Cd2SbAs [P212121], temperature: 300 by r²SCAN+rVV10 → lattice thermal conductivity along c at 300 K by the Boltzmann equation in r2SCAN 1.10 W/(m K)
CaPtO3 [Cmcm], temperature: 300 by r2SCAN meta-GGA → lattice thermal conductivity along c at 300 K by the Boltzmann equation in r2SCAN 21.91 W/(m K), ratio of the lattice thermal conductivity to the linear expansion at 300 K in r2SCAN 3.60 MW/m
chalcopyrite GaAgTe₂, temperature: 300 by r2SCAN meta-GGA → lattice thermal conductivity along c at 300 K by the Boltzmann equation in r2SCAN 1.72 W/(m K); vs experiment: thermal conductivity = 1 W/(m K) (chalcopyrite, 300 K)
ordered Ge₀.₇₅Si₀.₂₅O₂ [Cmmm, No. 65], temperature: 300 by r²SCAN+rVV10 → lattice thermal conductivity along c at 300 K by the Boltzmann equation in r2SCAN 49.76 W/(m K)